Relaxed structures from a DFT study of interstitial O near the interface of SiO2 on Si(110)

They can include metastable forms and reference structures, such as a clean host or a free molecule. Learned potentials proposed many of the starting structures, and made any amorphous part.

A periodic cell (H6O74Si152, charge +1, net moment 1 μB), relaxed in r2SCAN:
232
Lattice="10.8886 0 0 0 11.5491 0 -0.1241 0.8352 31.0585" pbc="T T T"
Si 1.52 4.096 0.521
Si 1.515 0.327 0.596
Si 7.938 2.158 0.599
Si 7.965 6.083 0.623
Si 1.441 7.905 0.643
Si 2.867 6.045 0.66
Si 2.733 9.871 0.686
Si 6.631 0.212 0.808
Si 2.921 2.207 0.755
Si 6.68 4.133 0.829
Si 6.697 8.041 0.847
Si 8.082 9.932 0.785
Si 9.508 2.187 2.414
Si 0.038 4.098 2.423
Si 9.527 6.028 2.431
Si 0.026 0.284 2.478
Si 0.004 7.944 2.525
Si 9.549 9.899 2.601
Si 5.358 0.236 2.747
Si 4.077 6.031 2.677
Si 3.999 9.876 2.676
Si 4.062 2.199 2.778
Si 5.414 4.105 2.766
Si 5.392 7.98 2.765
Si 8.196 2.165 4.433
Si 8.2 6.014 4.439
Si 1.304 0.259 4.491
Si 1.297 4.102 4.458
Si 2.668 6.012 4.541
Si 1.309 7.941 4.5
Si 8.191 9.871 4.533
Si 6.823 0.247 4.563
Si 2.651 2.176 4.609
Si 6.844 4.098 4.585
Si 6.835 7.947 4.588
Si 2.651 9.868 4.569
Si -0.018 0.231 6.445
Si 9.509 2.159 6.404
Si -0.025 4.081 6.413
Si 4.066 6.004 6.447
Si 9.508 6.013 6.407
Si -0.018 7.924 6.439
Si 5.438 0.234 6.475
Si 4.065 2.166 6.488
Si 5.448 4.077 6.481
Si 5.437 7.925 6.484
Si 4.064 9.863 6.464
Si 9.517 9.861 6.461
Si 8.159 2.137 8.349
Si 1.342 4.072 8.347
Si 8.155 5.989 8.346
Si 1.347 0.227 8.379
Si 2.712 2.144 8.406
Si 6.794 4.068 8.402
Si 2.717 5.984 8.375
Si 1.356 7.921 8.353
Si 6.785 7.92 8.409
Si 2.718 9.844 8.402
Si 8.151 9.837 8.371
Si 6.789 11.773 8.399
Si 4.065 2.131 10.329
Si 9.508 2.134 10.287
Si -0.003 4.046 10.287
Si 5.439 4.044 10.327
Si 4.081 5.977 10.298
Si 9.516 5.983 10.27
Si 0.002 7.901 10.275
Si 5.431 7.904 10.337
Si 4.072 9.841 10.338
Si 9.519 9.829 10.275
Si -0.01 11.75 10.317
Si 5.436 11.757 10.331
Si 8.149 2.122 12.224
Si 1.372 4.033 12.213
Si 2.734 5.95 12.217
Si 8.141 5.975 12.188
Si 1.396 7.889 12.174
Si 8.147 9.82 12.178
Si 2.73 2.081 12.265
Si 6.771 4.052 12.263
Si 6.775 7.911 12.269
Si 2.736 9.827 12.284
Si 1.342 11.732 12.261
Si 6.791 11.745 12.255
Si 9.526 9.778 14.05
Si 9.552 2.12 14.113
Si -0.003 4.052 14.119
Si 9.52 5.983 14.078
Si 0.024 7.893 14.053
Si 4.094 2.037 14.198
Si 5.383 4.002 14.19
Si 4.051 5.989 14.17
Si 5.399 7.9 14.207
Si -0.02 11.717 14.196
Si 4.054 9.838 14.267
Si 5.548 11.681 14.268
Si 8.049 5.869 15.909
Si 1.434 4.077 15.983
Si 8.349 9.499 16.044
Si 2.699 2.096 16.096
Si 8.311 2.069 16.084
Si 6.786 3.924 16.069
Si 2.641 6.067 16.063
Si 1.205 8.005 16.085
Si 7.084 11.601 16.146
Si 6.715 7.817 16.155
Si 2.653 9.874 16.218
Si 1.229 11.767 16.218
Si 10.069 8.228 17.364
Si 9.438 5.96 17.748
Si 4.145 2.14 17.948
Si 0.163 4.227 17.903
Si 5.565 11.81 17.914
Si 9.676 2.299 18.042
Si 5.423 4.102 18.009
Si 3.994 6.005 17.985
Si 4.128 9.999 18.107
Si 5.318 7.915 18.152
Si 0.044 11.762 18.361
O 8.539 2.802 19.131
O 8.515 5.567 19.061
Si 9.793 9.73 19.077
H 3.354 2.028 19.207
O 8.247 10.239 19.195
O 0.986 4.425 19.329
O 6.321 4.156 19.401
O 3.077 6.027 19.351
O 6.249 11.851 19.416
O 1.273 11.78 19.462
O 6.056 7.699 19.625
O 3.563 10.533 19.581
Si 7.913 4.193 19.691
Si 1.822 5.502 20.218
Si 7.271 10.952 20.273
Si 2.178 10.79 20.386
O 10.059 8.935 20.5
O 0.854 6.758 20.569
O 1.663 9.272 20.566
Si 0.53 8.259 21.117
Si 6.034 8.25 21.143
O 6.565 9.779 21.128
O 8.304 4.218 21.232
O 8.031 11.951 21.289
O 2.388 4.772 21.545
O 4.552 8.303 21.811
O 2.175 11.499 21.827
O 6.91 7.283 22.121
O 3.026 2.292 22.349
O 4.891 4.139 22.349
Si 3.288 3.881 22.535
H 0.442 8.22 22.573
O 6.549 2.124 22.725
Si 8.722 4.7 22.695
Si 7.647 0.943 22.77
O 9.16 6.274 22.753
Si 2.122 1.103 22.968
O 9.969 3.829 23.223
Si 6.043 3.531 23.336
Si 8.063 7.362 23.274
O 0.675 1.727 23.362
Si 4.401 8.449 23.421
O 8.369 8.958 23.44
O 8.986 1.409 23.511
O 7.349 4.471 23.548
O 6.983 11.282 23.581
O 3.172 9.406 23.813
Si 10.201 2.378 23.92
O 4.09 6.965 24.012
O 5.781 9.037 24.045
O 2.904 4.185 24.089
Si 7.194 9.82 24.193
O 2.712 11.946 24.312
O 0.783 10.28 24.663
O 5.326 3.365 24.791
O 7.821 6.913 24.831
H 0.337 9.438 24.777
Si 2.389 10.428 24.806
Si 3.896 3.891 25.349
O 10.137 2.596 25.533
Si 3.599 6.77 25.546
O 1.99 6.983 25.63
O 7.577 10.019 25.752
O 10.281 7.21 25.915
O 9.064 4.932 26.104
O 4.032 5.317 26.116
Si 8.802 6.528 26.063
H 6.651 0.791 26.318
O 3.272 2.761 26.304
O 2.86 10.144 26.336
O 4.334 7.934 26.377
Si 9.467 3.485 26.708
Si 0.799 7.073 26.712
Si 6.76 10.965 26.801
O 5.307 10.336 27.016
Si 4.053 9.355 27.093
O 8.136 2.834 27.379
O 8.124 7.077 27.42
O 1.378 1.348 27.561
Si 2.653 2.326 27.716
O 0.865 5.811 27.695
O 1.03 8.358 27.652
O 10.479 3.621 27.971
O 7.488 10.927 28.246
O 9.876 12.065 28.343
O 2.175 3.665 28.503
O 9.697 9.46 28.482
O 3.737 1.513 28.608
Si 0.788 4.493 28.6
O 3.837 8.939 28.649
Si 7.459 3.376 28.747
O 7.373 4.975 28.701
Si 0.554 12.158 28.734
O 5.941 2.848 28.843
Si 7.404 6.575 28.765
O 5.893 7.162 28.847
Si 0.372 9.216 28.832
O 1.124 10.65 28.92
Si 8.947 10.841 28.875
Si 4.747 8.01 29.62
Si 4.812 2.067 29.676
O 8.314 2.928 30.068
O 8.284 7.005 30.075
O 0.687 1.362 30.168
O 0.539 4.87 30.158
O 0.491 8.518 30.286
O 3.757 6.996 30.413
O 5.523 0.891 30.531
O 8.879 10.903 30.488
H 3.558 10.715 30.61
O 4.023 3.044 30.701
O 5.508 8.995 30.651
H 5.59 5.03 30.762

A periodic cell (H6O74Si152, charge -1, net moment 1 μB), relaxed in r2SCAN:
232
Lattice="10.8886 0 0 0 11.5491 0 -0.1241 0.8352 31.0585" pbc="T T T"
Si 1.513 4.098 0.517
Si 1.492 0.313 0.606
Si 7.918 2.154 0.63
Si 7.955 6.082 0.629
Si 2.859 6.043 0.684
Si 1.431 7.896 0.661
Si 2.718 9.867 0.697
Si 6.618 0.207 0.835
Si 2.894 2.2 0.76
Si 6.668 4.133 0.844
Si 8.061 9.924 0.802
Si 6.679 8.033 0.852
Si 9.498 2.202 2.431
Si 0.025 4.119 2.422
Si 9.514 6.044 2.441
Si 0.009 0.3 2.488
Si -0.009 7.962 2.543
Si 9.536 9.912 2.614
Si 4.065 6.044 2.699
Si 3.987 9.886 2.686
Si 5.34 0.252 2.765
Si 4.045 2.211 2.781
Si 5.397 4.123 2.778
Si 5.378 7.996 2.772
Si 8.182 2.202 4.448
Si 1.291 0.288 4.5
Si 1.283 4.133 4.465
Si 8.187 6.049 4.452
Si 1.294 7.971 4.527
Si 6.814 0.278 4.577
Si 2.635 2.213 4.613
Si 6.833 4.128 4.593
Si 2.651 6.051 4.557
Si 6.826 7.978 4.594
Si 2.635 9.904 4.575
Si 8.179 9.907 4.551
Si 10.855 0.286 6.449
Si 9.497 2.207 6.416
Si 10.849 4.137 6.418
Si 9.495 6.062 6.424
Si 5.425 0.288 6.484
Si 4.057 2.215 6.489
Si 5.434 4.135 6.487
Si 4.056 6.054 6.459
Si 5.426 7.981 6.489
Si 10.855 7.98 6.47
Si 4.055 9.909 6.465
Si 9.504 9.909 6.485
Si 1.338 4.139 8.347
Si 1.345 0.29 8.369
Si 6.774 0.289 8.412
Si 2.704 2.217 8.404
Si 8.137 2.214 8.353
Si 6.778 4.14 8.409
Si 2.706 6.062 8.386
Si 8.137 6.067 8.36
Si 1.346 7.987 8.389
Si 6.772 7.988 8.42
Si 2.709 9.913 8.399
Si 8.135 9.912 8.399
Si -0.015 0.292 10.296
Si 5.419 0.292 10.342
Si 4.058 2.219 10.329
Si 9.506 2.215 10.275
Si -0.021 4.145 10.274
Si 5.418 4.146 10.328
Si 4.059 6.071 10.317
Si 9.51 6.075 10.28
Si -0.009 7.995 10.323
Si 4.058 9.916 10.336
Si 9.514 9.916 10.307
Si 5.421 7.996 10.35
Si 2.695 2.218 12.243
Si 8.139 2.219 12.198
Si 1.336 4.152 12.204
Si 6.792 4.156 12.235
Si 2.703 6.079 12.238
Si 8.15 6.082 12.206
Si 8.165 9.921 12.235
Si 1.337 11.838 12.233
Si 1.339 8.001 12.272
Si 6.792 8.011 12.274
Si 2.709 9.922 12.27
Si 6.791 11.832 12.26
Si 4.104 2.213 14.132
Si 9.512 2.213 14.1
Si -0.041 4.153 14.111
Si 4.089 6.106 14.146
Si 9.496 6.096 14.13
Si 5.426 4.155 14.153
Si -0.018 8.002 14.213
Si 5.438 8.027 14.216
Si 4.047 9.927 14.223
Si 9.507 9.918 14.175
Si -0.02 11.847 14.155
Si 5.45 11.834 14.204
Si 1.457 4.151 15.917
Si 2.77 2.212 16.038
Si 8.201 2.213 16.036
Si 2.701 6.115 16.032
Si 8.1 6.09 16.022
Si 8.102 9.912 16.047
Si 6.81 4.128 16.051
Si 2.656 9.925 16.148
Si 1.337 11.895 16.075
Si 1.266 8.007 16.207
Si 6.721 8.018 16.22
Si 6.795 11.848 16.163
Si 0.172 4.247 17.813
Si 9.645 2.403 17.896
Si 9.531 6.014 17.863
Si 4.089 2.24 17.997
Si 5.461 4.137 17.983
Si 4.028 6.003 17.964
Si 0.148 0.504 18.106
Si 5.356 11.818 18.069
Si 5.25 7.981 18.159
Si 10.744 7.985 18.155
Si 3.873 9.989 18.187
Si 9.881 10.127 18.731
O 8.604 2.795 19.124
O 8.292 10.264 19.129
H 3.197 2.307 19.185
O 1.05 4.258 19.218
O 8.605 5.542 19.156
O 3.109 5.905 19.325
O 1.23 12.006 19.33
O 6.372 4.162 19.368
O 2.879 10.211 19.446
O 6.209 11.785 19.484
O 6.099 7.677 19.564
Si 7.954 4.163 19.705
Si 1.938 5.207 20.19
O 10.681 10.235 20.164
Si 7.324 10.906 20.251
Si 1.47 10.57 20.356
Si 0.518 7.858 20.496
O 1.035 6.344 20.865
O 1.58 8.949 21.019
H 10.064 7.919 21.114
Si 6.141 8.166 21.097
O 6.68 9.69 21.103
O 8.244 4.123 21.271
O 8.068 11.893 21.293
O 2.562 4.31 21.366
O 4.672 8.162 21.783
O 1.692 11.373 21.782
O 7.047 7.19 22.045
O 4.977 3.855 22.344
O 3.127 1.938 22.353
Si 3.386 3.528 22.477
Si 8.715 4.573 22.726
Si 7.745 0.779 22.813
O 9.215 6.117 22.822
Si 2.03 0.888 22.921
O 6.679 1.975 22.878
O 9.929 3.658 23.233
Si 8.136 7.247 23.259
Si 6.104 3.374 23.411
Si 4.485 8.281 23.381
O 8.467 8.836 23.447
O 0.753 1.724 23.484
O 9.105 1.164 23.573
O 7.358 4.377 23.613
O 7.046 11.109 23.577
O 3.276 9.242 23.782
H 0.412 9.57 23.867
Si 10.22 2.253 23.976
O 2.947 3.95 23.995
O 4.143 6.81 23.995
O 5.868 8.848 24.032
Si 7.262 9.656 24.199
O 2.629 11.691 24.239
O 0.818 9.76 24.718
Si 2.382 10.176 24.747
O 7.814 6.831 24.82
O 5.35 3.247 24.85
Si 3.876 3.745 25.312
Si 3.589 6.655 25.512
O 10.1 2.512 25.583
O 1.991 6.931 25.594
O 7.614 9.874 25.766
O 10.261 7.121 25.913
O 9.028 4.858 26.127
O 3.945 5.178 26.072
Si 8.785 6.457 26.061
O 3.242 2.632 26.286
O 2.845 9.988 26.298
H 6.676 12.207 26.27
O 4.342 7.787 26.38
Si 9.444 3.424 26.742
Si 0.795 7.03 26.67
Si 6.769 10.837 26.772
O 5.307 10.214 26.949
Si 4.053 9.23 27.055
O 8.116 2.773 27.42
O 8.102 7.022 27.414
O 1.353 1.28 27.575
O 0.89 5.742 27.633
Si 2.633 2.251 27.715
O 1.011 8.275 27.671
O 10.461 3.583 27.999
O 7.464 10.833 28.236
O 9.848 11.998 28.346
O 2.166 3.603 28.484
O 9.678 9.393 28.502
O 3.723 1.461 28.625
Si 0.795 4.46 28.579
O 3.84 8.876 28.627
O 7.369 4.937 28.723
Si 0.525 12.096 28.747
Si 7.438 3.338 28.776
Si 7.402 6.537 28.776
Si 0.357 9.15 28.837
O 5.913 2.827 28.857
O 5.893 7.122 28.871
O 1.101 10.59 28.921
Si 8.92 10.773 28.88
Si 4.746 7.981 29.63
Si 4.787 2.042 29.691
O 8.289 2.895 30.097
O 0.566 4.875 30.131
O 8.285 6.98 30.079
O 0.654 1.311 30.174
O 0.479 8.482 30.306
O 3.755 6.982 30.438
O 8.844 10.864 30.49
O 5.51 0.881 30.555
O 5.501 8.988 30.643
H 3.533 10.704 30.611
O 3.993 3.027 30.699
H 5.581 5.022 30.775

A periodic cell (H6O74Si152, charge -2), relaxed in r2SCAN:
232
Lattice="10.8886 0 0 0 11.5491 0 -0.1241 0.8352 31.0585" pbc="T T T"
Si 1.513 4.1 0.515
Si 1.495 0.323 0.602
Si 7.923 2.165 0.619
Si 7.954 6.089 0.625
Si 2.86 6.053 0.667
Si 1.43 7.904 0.658
Si 2.719 9.875 0.7
Si 6.623 0.214 0.828
Si 2.903 2.207 0.759
Si 6.667 4.139 0.84
Si 6.679 8.042 0.846
Si 8.066 9.931 0.793
Si 9.496 2.205 2.428
Si 0.027 4.121 2.424
Si 9.512 6.045 2.44
Si 0.01 0.304 2.483
Si -0.009 7.963 2.541
Si 9.536 9.914 2.61
Si 4.062 6.044 2.689
Si 3.988 9.889 2.689
Si 5.344 0.255 2.76
Si 4.046 2.212 2.783
Si 5.397 4.125 2.777
Si 5.378 7.997 2.767
Si 1.288 0.286 4.5
Si 8.181 2.2 4.451
Si 1.281 4.131 4.471
Si 8.186 6.047 4.455
Si 1.292 7.969 4.527
Si 6.811 0.275 4.578
Si 2.634 2.21 4.616
Si 6.829 4.126 4.597
Si 2.65 6.048 4.554
Si 6.821 7.974 4.594
Si 2.633 9.902 4.579
Si 8.177 9.904 4.55
Si 10.852 0.279 6.45
Si 9.492 2.199 6.424
Si 10.846 4.129 6.427
Si 9.491 6.054 6.43
Si 5.422 0.28 6.487
Si 4.051 2.208 6.498
Si 5.43 4.127 6.494
Si 4.051 6.046 6.463
Si 5.422 7.973 6.493
Si 10.853 7.973 6.474
Si 4.049 9.902 6.474
Si 9.499 9.901 6.487
Si 1.336 0.278 8.375
Si 6.768 0.277 8.417
Si 2.697 2.205 8.416
Si 8.133 2.201 8.367
Si 1.328 4.127 8.363
Si 6.772 4.127 8.42
Si 2.699 6.049 8.393
Si 8.131 6.055 8.368
Si 1.339 7.975 8.398
Si 6.764 7.976 8.426
Si 2.703 9.902 8.413
Si 8.131 9.899 8.403
Si 4.048 2.202 10.345
Si 9.496 2.196 10.296
Si -0.033 4.128 10.293
Si 5.413 4.127 10.343
Si 4.049 6.051 10.328
Si 9.497 6.058 10.293
Si -0.015 7.977 10.334
Si 9.505 9.899 10.315
Si -0.02 11.824 10.306
Si 5.412 11.826 10.346
Si 5.412 7.977 10.359
Si 4.05 9.9 10.355
Si 8.135 2.196 12.23
Si 1.323 4.125 12.228
Si 8.139 6.06 12.223
Si 8.151 9.9 12.238
Si 1.324 11.817 12.246
Si 2.684 2.196 12.261
Si 6.782 4.129 12.256
Si 2.695 6.047 12.253
Si 1.336 7.98 12.283
Si 6.773 7.989 12.288
Si 2.7 9.905 12.292
Si 6.777 11.814 12.265
Si 9.511 2.17 14.137
Si -0.042 4.114 14.149
Si 9.506 6.064 14.136
Si 4.065 2.186 14.171
Si 5.428 4.107 14.187
Si 4.087 6.064 14.161
Si -0.028 7.988 14.218
Si 5.407 8.002 14.229
Si 9.494 9.908 14.163
Si -0.005 11.816 14.183
Si 5.414 11.822 14.196
Si 4.013 9.912 14.267
Si 1.453 4.106 15.97
Si 2.687 6.083 16.038
Si 8.112 6.055 16.021
Si 2.719 2.135 16.084
Si 8.254 2.14 16.118
Si 6.85 4.075 16.075
Si 8.103 9.902 16.058
Si 6.765 11.828 16.129
Si 1.28 7.995 16.197
Si 6.729 7.988 16.188
Si 2.606 9.958 16.195
Si 1.194 11.879 16.211
Si 0.171 4.156 17.882
Si 9.554 5.96 17.857
Si 4.086 2.216 18.016
Si 9.703 2.238 18.049
Si 5.46 4.112 17.979
Si 4.039 5.996 17.953
Si 9.452 10.026 17.967
Si 5.277 7.964 18.128
Si 10.699 8.007 18.093
Si 5.361 11.796 18.062
Si 3.898 9.954 18.212
Si 0.081 11.781 18.486
O 1.692 11.908 18.955
O 8.59 5.534 19.144
H 3.264 2.364 19.245
O 8.595 2.781 19.174
O 8.305 10.07 19.178
O 1.048 4.297 19.292
O 3.112 5.947 19.317
O 6.359 4.15 19.378
O 6.291 11.754 19.428
O 6.103 7.664 19.556
O 3.042 10.002 19.596
Si 7.942 4.159 19.706
O 10.796 10.918 19.965
Si 1.921 5.317 20.202
Si 7.366 10.841 20.219
Si 1.592 10.694 20.26
Si 0.382 7.964 20.401
O 1.008 6.496 20.803
H 9.912 7.985 21
O 1.277 9.156 20.991
Si 6.132 8.162 21.081
O 6.65 9.691 21.121
O 8.227 4.164 21.281
O 8.075 11.857 21.269
O 2.548 4.503 21.448
O 1.907 11.525 21.66
O 4.663 8.133 21.776
O 7.038 7.195 22.052
O 3.157 2.1 22.397
O 4.999 3.985 22.376
Si 3.399 3.688 22.512
Si 8.739 4.598 22.721
Si 7.732 0.809 22.756
O 6.651 2.004 22.804
O 9.226 6.147 22.827
Si 2.101 0.971 22.878
O 9.984 3.701 23.2
Si 8.137 7.274 23.248
O 0.761 1.712 23.447
Si 6.124 3.403 23.395
Si 4.486 8.295 23.366
O 8.458 8.866 23.435
O 9.083 1.237 23.517
O 7.41 4.358 23.645
O 7.05 11.161 23.58
O 3.265 9.251 23.75
H 0.45 9.638 23.793
Si 10.236 2.279 23.928
O 2.973 4.073 24.046
O 4.162 6.832 24.011
O 5.857 8.893 24.016
Si 7.255 9.696 24.174
O 2.688 11.736 24.188
O 0.829 9.846 24.653
Si 2.403 10.228 24.699
O 5.37 3.256 24.84
O 7.825 6.86 24.817
Si 3.92 3.794 25.332
O 10.107 2.533 25.544
Si 3.624 6.678 25.53
O 2.02 6.922 25.62
O 7.602 9.897 25.748
O 10.28 7.141 25.913
O 9.048 4.882 26.119
O 4.027 5.218 26.114
Si 8.8 6.481 26.051
O 3.267 2.676 26.292
O 2.852 10.029 26.258
H 6.703 12.245 26.263
O 4.361 7.837 26.376
Si 9.457 3.437 26.712
Si 0.81 7.043 26.677
Si 6.777 10.87 26.756
O 5.302 10.279 26.944
Si 4.056 9.282 27.036
O 8.128 2.795 27.403
O 8.116 7.039 27.41
O 1.365 1.306 27.565
Si 2.645 2.278 27.71
O 0.881 5.771 27.662
O 1.031 8.302 27.66
O 10.477 3.586 27.971
O 7.476 10.85 28.22
O 9.859 12.017 28.34
O 2.172 3.625 28.485
O 9.693 9.413 28.488
O 3.728 1.479 28.62
Si 0.792 4.468 28.58
O 3.847 8.919 28.611
O 7.359 4.953 28.706
Si 0.537 12.118 28.736
O 5.924 2.832 28.847
Si 7.446 3.355 28.759
Si 7.401 6.554 28.763
Si 0.371 9.172 28.827
O 5.893 7.146 28.854
O 1.115 10.612 28.907
Si 8.929 10.79 28.869
Si 4.744 8.008 29.61
Si 4.796 2.052 29.686
O 8.296 2.917 30.084
O 0.551 4.861 30.136
O 8.28 6.987 30.072
O 0.666 1.328 30.165
O 0.486 8.503 30.295
O 3.747 7.009 30.413
O 5.516 0.888 30.546
O 8.846 10.873 30.478
O 5.503 9.003 30.634
H 3.532 10.709 30.613
O 4.003 3.036 30.697
H 5.581 5.035 30.77

A periodic cell (H6O74Si152), relaxed in r2SCAN:
232
Lattice="10.8886 0 0 0 11.5491 0 -0.1241 0.8352 31.0585" pbc="T T T"
Si 1.524 4.082 0.537
Si 1.516 0.312 0.61
Si 7.943 2.152 0.621
Si 7.977 6.076 0.649
Si 2.87 6.031 0.69
Si 1.451 7.892 0.673
Si 2.739 9.863 0.699
Si 6.641 0.206 0.833
Si 2.92 2.196 0.767
Si 6.69 4.127 0.848
Si 8.083 9.923 0.813
Si 6.706 8.029 0.871
Si 9.517 2.194 2.43
Si 0.042 4.109 2.439
Si 0.03 0.294 2.488
Si 9.539 6.036 2.453
Si 0.012 7.955 2.553
Si 9.559 9.905 2.623
Si 4.081 6.034 2.704
Si 4.008 9.88 2.687
Si 5.362 0.245 2.763
Si 4.068 2.202 2.786
Si 5.415 4.114 2.78
Si 5.394 7.988 2.781
Si 8.201 2.192 4.448
Si 1.311 0.278 4.498
Si 1.304 4.122 4.475
Si 8.205 6.039 4.456
Si 1.316 7.962 4.531
Si 6.835 0.267 4.574
Si 2.653 2.202 4.613
Si 6.853 4.118 4.594
Si 2.669 6.039 4.563
Si 6.845 7.966 4.6
Si 2.654 9.895 4.574
Si 8.197 9.895 4.557
Si -0.018 0.273 6.443
Si 9.515 2.194 6.418
Si -0.023 4.124 6.425
Si 9.515 6.049 6.425
Si 5.445 0.275 6.476
Si 4.078 2.202 6.482
Si 5.452 4.122 6.486
Si 4.077 6.04 6.461
Si -0.016 7.967 6.47
Si 5.444 7.967 6.492
Si 4.077 9.897 6.461
Si 9.523 9.895 6.491
Si 1.365 0.273 8.357
Si 6.792 0.274 8.402
Si 2.721 2.201 8.392
Si 8.153 2.199 8.356
Si 1.356 4.123 8.352
Si 6.796 4.125 8.407
Si 2.724 6.045 8.386
Si 8.153 6.052 8.357
Si 1.369 7.972 8.383
Si 6.789 7.971 8.421
Si 2.728 9.898 8.391
Si 8.15 9.896 8.404
Si 4.075 2.205 10.31
Si 9.523 2.199 10.28
Si -0.007 4.127 10.278
Si 5.439 4.129 10.328
Si 4.074 6.05 10.317
Si 9.534 6.059 10.268
Si 0.009 7.978 10.31
Si 4.077 9.896 10.327
Si 9.53 9.895 10.313
Si -0.002 11.823 10.276
Si 5.432 11.825 10.323
Si 5.437 7.973 10.35
Si 2.704 2.209 12.213
Si 8.163 2.199 12.214
Si 1.338 4.133 12.217
Si 6.829 4.146 12.226
Si 2.708 6.053 12.233
Si 8.185 6.064 12.192
Si 8.175 9.898 12.242
Si 1.357 11.82 12.198
Si 6.813 11.814 12.227
Si 1.347 7.978 12.261
Si 6.811 7.976 12.272
Si 2.716 9.897 12.252
Si 4.162 2.229 14.052
Si 9.524 2.189 14.135
Si -0.028 4.122 14.142
Si 5.473 4.155 14.142
Si 4.077 6.067 14.148
Si 9.502 6.064 14.136
Si 0.005 11.82 14.118
Si 5.449 11.825 14.141
Si -0.024 7.983 14.193
Si 5.443 7.977 14.207
Si 4.089 9.891 14.177
Si 9.507 9.9 14.186
Si 1.539 11.873 15.901
Si 2.887 2.23 15.971
Si 1.426 4.077 15.992
Si 2.661 6.062 16.027
Si 8.088 6.064 16.02
Si 8.202 2.187 16.078
Si 6.794 4.104 16.092
Si 2.73 9.863 16.111
Si 8.082 9.9 16.08
Si 6.772 11.844 16.083
Si 1.286 7.985 16.157
Si 6.69 7.993 16.222
O 0.75 0.571 17.307
Si 9.521 5.944 17.846
Si 0.133 4.118 17.921
Si 4.123 2.215 17.995
Si 5.405 4.183 18.022
Si 3.957 6.023 17.96
Si 5.422 11.809 18.021
Si 9.472 2.342 18.095
Si 10.716 7.965 18.06
Si 9.33 9.89 18.052
Si 5.223 7.972 18.193
Si 3.914 10.017 18.17
Si 10.558 11.823 18.472
H 3.14 2.209 19.121
O 8.34 2.892 19.148
O 8.558 5.62 19.158
O 0.995 4.253 19.337
O 3.02 5.954 19.314
O 6.243 4.363 19.444
O 8.339 9.907 19.385
O 6.384 11.705 19.358
O 2.92 10.383 19.454
O 6.011 7.673 19.631
Si 7.827 4.301 19.752
O 0.513 11.517 19.833
Si 1.883 5.275 20.233
Si 7.334 10.791 20.289
Si 0.302 7.873 20.364
Si 1.687 10.611 20.499
O 0.969 6.463 20.838
O 1.155 9.142 20.914
H 9.846 7.945 20.965
Si 6.028 8.17 21.164
O 6.515 9.716 21.176
O 8.199 4.239 21.297
O 8.071 11.822 21.296
O 2.543 4.468 21.455
O 4.548 8.183 21.835
O 2.059 11.391 21.852
O 6.94 7.205 22.119
O 3.155 2.075 22.42
O 4.99 3.979 22.387
Si 3.397 3.672 22.542
Si 7.723 0.816 22.785
O 6.655 2.021 22.782
Si 8.724 4.623 22.754
O 9.176 6.184 22.848
Si 2.134 0.968 23.009
O 9.975 3.71 23.184
Si 8.068 7.283 23.302
O 0.751 1.704 23.427
Si 6.116 3.402 23.414
Si 4.401 8.334 23.443
O 9.083 1.25 23.512
O 8.38 8.877 23.457
O 7.02 11.187 23.607
O 7.4 4.358 23.672
O 3.159 9.266 23.836
Si 10.233 2.292 23.935
O 4.118 6.853 24.049
O 2.961 4.056 24.065
O 5.78 8.95 24.05
Si 7.197 9.723 24.218
O 2.697 11.788 24.346
H 0.328 9.258 24.682
O 0.761 10.114 24.687
O 5.357 3.241 24.848
Si 2.364 10.273 24.828
O 7.8 6.864 24.867
Si 3.912 3.783 25.36
O 10.116 2.549 25.54
Si 3.608 6.676 25.579
O 2.003 6.924 25.662
O 7.569 9.915 25.78
O 10.285 7.17 25.918
O 9.081 4.893 26.128
O 4.018 5.21 26.13
Si 8.806 6.487 26.086
O 3.261 2.664 26.308
H 6.659 12.25 26.314
O 4.356 7.83 26.415
O 2.842 10.011 26.357
Si 9.463 3.438 26.726
Si 0.796 7.021 26.73
Si 6.755 10.88 26.814
O 5.294 10.263 27.013
Si 4.057 9.261 27.114
O 8.126 2.797 27.391
O 8.143 7.044 27.446
O 1.373 1.286 27.577
Si 2.647 2.261 27.733
O 0.846 5.744 27.69
O 1.018 8.288 27.695
O 10.477 3.555 27.988
O 7.478 10.86 28.26
O 9.865 12.014 28.353
O 2.173 3.613 28.499
O 9.689 9.41 28.506
O 3.738 1.468 28.633
Si 0.785 4.437 28.613
O 7.384 4.945 28.709
O 3.842 8.876 28.673
O 5.93 2.829 28.844
Si 7.453 3.346 28.762
Si 7.422 6.544 28.794
Si 0.542 12.108 28.754
O 5.912 7.133 28.877
Si 0.362 9.165 28.863
O 1.113 10.601 28.934
Si 8.938 10.792 28.896
Si 4.81 2.047 29.694
Si 4.764 7.973 29.658
O 8.305 2.899 30.082
O 8.305 6.973 30.097
O 0.679 1.327 30.177
O 0.549 4.836 30.164
O 0.48 8.49 30.325
O 3.78 6.961 30.453
O 8.873 10.872 30.505
O 5.537 0.884 30.55
H 3.555 10.701 30.615
O 4.018 3.032 30.704
O 5.52 8.98 30.666
H 5.609 5.026 30.774
